Simulation summary

According to G0W0@ωB97X-D3(BJ)//ωB97X-D3(BJ), gaseous Cr(C2Me2)(CO)4 (name: (2-butyne)tetracarbonylchromium) (remark: not checked against measurements) has a binding energy of occupied level 13 (counted from the highest, with levels of like energy grouped) of 15.3 eV, a binding energy of occupied level 14 (counted from the highest, with levels of like energy grouped) of 15.4 eV, a binding energy of occupied level 15 (counted from the highest, with levels of like energy grouped) of 15.9 eV, a binding energy of occupied level 16 (counted from the highest, with levels of like energy grouped) of 16.4 eV, a binding energy of occupied level 17 (counted from the highest, with levels of like energy grouped) of 16.7 eV and a binding energy of occupied level 18 (counted from the highest, with levels of like energy grouped) of 18.5 eV.